According to HSE06 ΔSCF on r2SCAN+rVV10 geometries, a Zr atom (in C9H17N2Zr; bonded to 2 N and 5 C, and to 2 O of the surface) of the adsorbed product of the step O-H* + ZrCp(NMe2)3 → O-Zr(C5H5)(NMe2)2* + HNMe2 on hydroxyl-covered wurtzite-type ZnO(0001) bearing 5.6 bridge-bonded OH groups per square nanometer (θ = 0.92 nm⁻²) (remark: its lab check passed, but had no case like this; the slab has an unscreened polarization field; the slab's own field lowers the top's lines by roughly 0.2 eV against the substrate's; its calibration, in a metal, may not carry over; the product may have lower forms; less sure for a transition metal in a compound) has a binding energy Eb of the zirconium 3d5/2 level with respect to the vacuum level of the surface without adsorbates (calibrated to one measured line) of 183.78 eV.
At the PBEsol ΔSCF on r2SCAN+rVV10 geometries level, a Zr atom (bonded to 3 N and 5 C, and to F of the surface) of intact adsorbed ZrCp(NMe2)3 on F/Si(100)-(2×1) (1 ML, one F per dimer atom) (θ = 0.85 nm⁻²) (remark: its lab check passed, but had no case like this; its calibration, in a metal, may not carry over; at best metastable, as a reacted form is lower; less sure for a transition metal in a compound) shows a binding energy Eb of the zirconium 3d5/2 level with respect to the vacuum level of the surface without adsorbates (calibrated to one measured line) of 186.46 eV.
According to HSE06 ΔSCF on r2SCAN+rVV10 geometries, a surface Zr atom (bonded to 6 O; 1.9 Å below the adsorbate-free surface's top heavy atom) beside the adsorbed product of the step O-H* + (O)2Zr(NMe2)2* → (O)3Zr(NMe2)* + HNMe2 (earlier: Zr(NMe2)4 binds at O-H and loses NMe2 as HNMe2, then the grafted group loses NMe2 as HNMe2 to another O-H) on hydroxylated monoclinic ZrO2(-111), with 4.5 bridging OH per nm² (coverage 0.75 per nm²) (remark: its lab check passed, but had no case like this; its calibration, in a metal, may not carry over; the product may have lower forms; less sure for a transition metal in a compound) has a binding energy Eb of the zirconium 3d5/2 level with respect to the vacuum level of the surface without adsorbates (calibrated to one measured line) of 186.09 eV.